We ran HSE06 on the (11$\bar{2}$0) trigonal HgBi$_{2}$ surface (P$\bar{3}$m1, no. 164) (9.0 Å slab) (remark: doubtful: it includes the strain energy of another functional's geometry) and found that its E$_{surf}$ is 0.20 J/m^2.

When the (100) monoclinic PtPd$_{3}$Ag$_{2}$ surface (P2$_{1}$/m, no. 11) (7.9 Å slab) is calculated with r2SCAN, the E$_{surf}$ is 1.58 J/m^2.

We ran PBEsol on the (100) surface of Ni3B (Cmcm) (5.4 Å film) and found that its E$_{surf}$ is 2.92 J/m^2.

When the (110) cubic Cs$_{2}$KIrH$_{6}$ surface (Fm$\bar{3}$m, no. 225) (9.3 Å slab) is calculated with PET-MAD-S 1.6 (machine-learned potential), the E$_{surf}$ is 0.36 J/m^2.

We ran PBEsol on the (11$\bar{2}$0) trigonal RbLiPdF$_{6}$ surface (P312, no. 149) (10.5 Å slab) and found that its E$_{surf}$ is 0.83 J/m^2.

When the (11$\bar{2}$0) rhombohedral TaNb$_{2}$C$_{2}$ surface (R$\bar{3}$m, no. 166) (6.3 Å slab) is calculated with HSEsol+SOC (remark: doubtful: it includes the strain energy of another functional's geometry), the E$_{surf}$ is 3.71 J/m^2.

When the (111) cubic Ti$_{2}$Rh$_{6}$B surface (Fm$\bar{3}$m, no. 225) (13.5 Å slab) is calculated with HISS (remark: doubtful: it includes the strain energy of another functional's geometry), the E$_{surf}$ is 2.59 J/m^2.

When the (010) surface of K5H3F2 (C2/m) (7.7 Å film) is calculated with SevenNet-0+D3(BJ) (machine-learned potential), the E$_{surf}$ is 0.47 J/m^2.

When the (001) surface of Ni8Al (I4/mmm) (5.2 Å film) is calculated with PET-OMat-S (machine-learned potential), the E$_{surf}$ is 2.40 J/m^2.

When the (010) surface of Hf2Ti3Ge4 (P21/c) (10.3 Å film) is calculated with PET-OMAD-S (machine-learned potential), the E$_{surf}$ is 2.17 J/m^2.

When the (010) monoclinic CsPdBr$_{3}$ surface (C2/m, no. 12) (5.4 Å slab) is calculated with HSE12+SOC (remark: doubtful: it includes the strain energy of another functional's geometry), the E$_{surf}$ is 0.04 J/m^2.

When the (110) tetragonal NbNi$_{2}$Al surface (P4/mmm, no. 123) (17.6 Å slab) is calculated with LDA (remark: doubtful: it includes the strain energy of another functional's geometry), the E$_{surf}$ is 2.31 J/m^2.

When the (111) cubic Ti$_{3}$Ga surface (Pm$\bar{3}$m, no. 221) (13.7 Å slab) is calculated with LDA (remark: doubtful: it includes the strain energy of another functional's geometry), the E$_{surf}$ is 2.16 J/m^2.

We ran HSE06 on the (100) surface of Ba2Fe2OSe2F2 (I4/mmm) (4.1 Å film) (remark: doubtful: it includes the strain energy of another functional's geometry) and found that its E$_{surf}$ is 0.61 J/m^2.

When the (100) surface of Cd4FeOSe4 (I-4) (18.1 Å film) is calculated with HSE06 (remark: doubtful: it includes the strain energy of another functional's geometry), the E$_{surf}$ is 0.62 J/m^2.

We ran PET-OMAD-S (machine-learned potential) on the (110) surface of AgSbTe2 (Fd-3m) (6.0 Å film) and found that its E$_{surf}$ is 0.20 J/m^2.

We ran r2SCAN on the (100) orthorhombic ScZr$_{2}$Co surface (Pnma, no. 62) (9.2 Å slab) and found that its E$_{surf}$ is 1.84 J/m^2.

We ran rev-vdW-DF2 on the (100) surface of Sc2Pd2Sn (P4/mbm) (3.7 Å film) (remark: doubtful: it includes the strain energy of another functional's geometry) and found that its E$_{surf}$ is 1.49 J/m^2.

When the (100) tetragonal CaAg$_{2}$Zn$_{2}$ surface (I4/mmm, no. 139) (8.3 Å slab) is calculated with PBEsol, the E$_{surf}$ is 0.94 J/m^2.

When the (11$\bar{2}$0) trigonal La$_{2}$Au$_{6}$Al surface (P$\bar{3}$m1, no. 164) (6.3 Å slab) is calculated with HSE12 (remark: doubtful: it includes the strain energy of another functional's geometry), the E$_{surf}$ is 0.90 J/m^2.

We ran PBEsol on the (11$\bar{2}$0) trigonal Be$_{2}$HgZnTe$_{4}$ surface (P3m1, no. 156) (10.4 Å slab) and found that its E$_{surf}$ is 0.19 J/m^2.

We ran r2SCAN+rVV10+SOC on the (001) orthorhombic Ru$_{5}$PdGa$_{6}$ surface (Immm, no. 71) (6.4 Å slab) (remark: doubtful: it includes the strain energy of another functional's geometry) and found that its E$_{surf}$ is 2.18 J/m^2.

When the (100) orthorhombic Hf$_{2}$ZrN surface (Cmmm, no. 65) (4.8 Å slab) is calculated with r2SCAN+SOC, the E$_{surf}$ is 1.88 J/m^2.

We ran optB88-vdW on the (110) orthorhombic TaNb$_{2}$Mo$_{3}$ surface (Amm2, no. 38) (7.8 Å slab) (remark: doubtful: it includes the strain energy of another functional's geometry) and found that its E$_{surf}$ is 3.00 J/m^2.